Calculated properties

PBEsol run on MgSr₂Al₇ (P4̄m2) finished: resistivity at 300 K = 19.1 μΩ cm